DFT results

With DFT-r2SCAN, we obtain for Si: silicon with 2 Sb added and 1 Si removed, in charge state +1, structure 626d1d an energy from the start of 0.20 eV.